DFT results

DFT-PBE predicts that cubic Ba2TiRuO6 [Fm-3m, cubic] (shear strain of +1.5% between the [110] and [001] directions) has a mean density of states in a window of roughly ±0.2 eV centred on EF of 0.246 states/eV per atom, a spin polarisation near the Fermi level of -85.71 %, a largest on-site spin moment of 1.348 μ_B, an energy difference ΔE with respect to the unstrained lattice of 0.906 meV per atom and a shear stress τ of 1.487 GPa.
r²SCAN+rVV10 gives trigonal CdGeCO [P3m1, trigonal] a mean density of states in a window of roughly ±0.2 eV centred on EF of 0.590 states/eV per atom and a mean magnitude of the group velocity on the Fermi surface of 3.199 10⁵ m/s.
LAK gives Nb4CN3 [Pmmm] a mean density of states in a window of roughly ±0.2 eV centred on EF of 0.457 states/eV per atom.
DFT (LDA) predicts that trigonal VWCN [P3m1, trigonal] has a mean density of states in a window of roughly ±0.2 eV centred on EF of 0.214 states/eV per atom and a mean magnitude of the group velocity on the Fermi surface of 2.762 10⁵ m/s.